Simulation summary

[r2SCAN] NbCoRuPt (Pmmm), (100) surface, ending in NbPt over CoRu: electron work function = 4.78 eV